Computed values

Formula	Space group	System	Functional	Remark	Result
amorphous In-Ga-Zn oxide (In:Ga:Zn = 3:2:1)	-	Zn atom (bonded to 5 O; 3.73 Å from the defect) at interstitial H (charge -1; as H on metal; nearest metals Ga at 1.6 Å, Zn at 1.8 Å, Ga at 2.9 Å, Ga at 3.2 Å and In at 3.4 Å)	LAK on r²SCAN geometries	such values missed their lab check; a learned potential made the glass; usually not the lowest form at this charge	quadrupole coupling C_Q of ⁶⁷Zn 22.7 MHz
wurtzite AlN with Ga on 8.33% of the cation sites and Lu on 8.33% of the cation sites	-	stress-free, one quasi-random Al40Ga4Lu4N48 cell, lowest unconstrained path found for polarization reversal in 48 formula units	r²SCAN+rVV10	-	volume per cation site (at the transition state) 22.21 Å³; c/a ratio (at the transition state) 1.605; theoretical band gap (at the transition state) 3.7 eV
Si(SiH₃)₃-H + H₂O₂ reaction (aqueous Si-H oxidation, cluster model of Si)	-	6 further explicit waters, etchant at 1 mol/L, one-step oxidation	ωB97M-V/SMD//B3LYP-D4	this method missed its lab check	Gibbs energy of the reactant complex relative to the separated reactants (25 °C) 30.0 kJ/mol; Gibbs energy of the transition state relative to the separated reactants (Si-O forms, H-O forms, Si-H breaks and O-O breaks, 25 °C) 147.1 kJ/mol; Gibbs energy of the product complex relative to the separated reactants (25 °C) -373.5 kJ/mol
GaP	F4̄3m	interstitial Cu at the Ga core of the 30° Shockley partial, Burgers vector 1/6⟨112⟩, line along ⟨110⟩, glide plane (111), core structure: glide set, with its core atoms paired along the line, one defect per 15.4 Å of line	dielectric-dependent r²SCAN hybrid on r²SCAN geometries	the same calculation in r2SCAN missed its lab check in Si; includes the potential of a charged line, which depends on the cell	binding energy to the dislocation (positive if they attract, charge +1) 0.72 eV
free-standing (001) slab of antipolar orthorhombic (Pbca) ZrO₂ with 6 cation layers	-	indexed on a 10.1 × 5.3 × 5.1 Å cell, bare	one-shot HSE06 on r²SCAN+rVV10 orbitals and geometries	not checked against measurements; it may have no barrier to the lower form; only metastable	surface energy (mean of both faces) 1.7 J/m²; energy relative to the bulk monoclinic (P21/c) phase 515.3 meV per cation
amorphous In-Ga-Zn oxide (In:Ga:Zn = 2:1:3)	-	metal with a share of the trapped electrons at an O vacancy (charge 0)	r²SCAN	such values missed their lab check; a learned potential made the glass; some sites may ionize in a larger cell; some sites include a lasting rearrangement of the glass	size of the quadrupole coupling C_Q of ⁶⁷Zn (mean over 7 sites where that is Zn) 23.7 MHz; size of the quadrupole coupling C_Q of ⁶⁷Zn (lowest of 7 sites where that is Zn) 8.4 MHz; size of the quadrupole coupling C_Q of ⁶⁷Zn (highest of 7 sites where that is Zn) 44.4 MHz; scatter (1σ) of the size of the quadrupole coupling C_Q of ⁶⁷Zn (over 7 sites where that is Zn) 12.5 MHz
rearranged form of fluorinated α-Al2O3(1-102), with terminal F and bridging F, after adsorbing 4.9 HF per nm²	-	1.22 nm² cell	r²SCAN+rVV10	a rebuilt layer, which a real surface needn't reach; from a provisional projection	mean F-Al ICOHP (added F bonded to 2 Al) -4.94 eV; mean F-Al bond order ICOBI (added F bonded to 2 Al) 0.36
a-InGaZnO (In:Ga:Zn = 1:3:2)	-	Zn atom (bonded to 4 O and 1 H; to 4 O without the defect; 1.96 Å from the defect) at an O vacancy holding one H (charge -1; as H on metal; the missing O was bonded to 2 Ga and 2 Zn; nearest metals Ga at 1.8 Å, Zn at 2.2 Å, Ga at 2.4 Å, Zn at 3.3 Å and Ga at 3.6 Å)	r²SCAN	such values missed their lab check; a learned potential made the glass; metals trap two of the electrons, and in HSE06 such forms are almost never as stable as charge +1	quadrupole coupling C_Q of ⁶⁷Zn 39.7 MHz; field-gradient asymmetry η 0.61
loss of one O atom from adsorbed HCOOH to the Ru(0001) surface, leaving CHOH* and O*, at an oxygen precoverage of 5.9 atoms per nm²	-	1.02 nm² cell	rev-vdW-DF2	this method missed its lab check on clean surfaces' barriers; the barrier may be too high, as the path starts above the reactants' lowest state	activation barrier from the adsorbed reactant 1.17 eV; reverse activation barrier from the separately adsorbed products 0.92 eV; energy of the transition state less that on the clean surface, both relative to the gas 0.43 eV
reaction 2 Ni(iPr-amd)2(g) + 5 Al(CH3)3(g) → Ni2Al3(s) + 2 Al(iPr-amd)(CH3)2(g) + 2 CH3CHCH2(g) + 2 CH3CCH(g) + 2 CH3CN(g) + 2 CH2NH(g) + 4 C2H2(g) + 23/2 H2(g) + CH4(g)	-	iPr-amd: N,N'-diisopropylacetamidinate	r²SCAN+rVV10//rev-vdW-DF2	this method missed its lab check, putting depositions too far uphill	electronic reaction energy 17.20 eV; reaction free energy with each gas at 1 bar (200 °C) 2.09 eV; reaction free energy with each gas at 1 bar (300 °C) -0.47 eV; reaction free energy with each gas at 1 bar (400 °C) -3.04 eV
the gas-phase ligand exchange Mo(CH3)2Cl2 + Al(CH3)3 → Mo(CH3)3Cl + Al(CH3)2Cl	-	-	CCSD(T)//ωB97X-D3(BJ)	not checked against measurements	reaction enthalpy at 298 K -27.1 kJ/mol
w-GaN:In with In at 16.7% of cation sites	-	(0001) film at +1% biaxial strain, one quasi-random Ga40In8N48 cell, uniform polarization reversal through the layered hexagonal structure	r²SCAN+rVV10	-	mean travel of the anions relative to the cations 1.256 Å; effective charge of an anion over its travel -3.01 e
ZB GaAs	-	sulfur replacing arsenic next to hydrogen at an interstitial site (S_As–Hᵢ), charge 0, C3v symmetry, local vibrational mode: the highest of 4, mainly a stretch of Ga-H	RPBE at r²SCAN's lattice	-	harmonic wavenumber (64-site cell, one k-point) 1617 cm-1
cleavage of AlBr₃* into AlBr₂* + Br* on a D0₂₃ ZrAl₃(110) slab terminated by Al	-	-	harmonic transition-state theory on rev-vdW-DF2	this method missed its lab check on barriers	log10 of the forward rate constant in s⁻¹ (200 °C) 12.3; log10 of the forward rate constant in s⁻¹ (300 °C) 12.3; log10 of the forward rate constant in s⁻¹ (400 °C) 12.4; log10 of the backward rate constant in s⁻¹ (300 °C, per site at unit coverages) 11.0; log10 of the reaction probability per collision from the gas (300 °C) 0.0
reaction Ti(N(CH3)2)2Cl2* → Ti(CH3NCH2)(N(CH3)2)Cl2* + H* on Si-terminated C54-TiSi2(111) precovered with 17.6 Ti per nm²	-	1.36 nm² cell	rev-vdW-DF2	-	C-H distance in the transition state (breaking bond) 1.33 Å; magnitude of the transition state's imaginary frequency (rigid slab) 860 cm-1; net Bader charge on the adsorbate in the transition state -2.40 e; zero-point correction to the forward barrier -0.14 eV
a-InGaZnO (In:Ga:Zn = 2:3:1)	-	O atom (bonded to 2 In and 2 Ga; 2.70 Å from the defect) at interstitial H (charge -1; as a hydroxyl; nearest metals Ga at 2.4 Å, Ga at 2.5 Å, In at 2.6 Å, Ga at 2.7 Å and In at 2.9 Å)	LAK on r²SCAN geometries	such values missed their lab check; a learned potential made the glass; it may ionize in a larger cell; metals trap two of the electrons, and in HSE06 such forms are almost never as stable as charge +1; the sign means little, as η is near 1	quadrupole coupling C_Q of ¹⁷O 2.95 MHz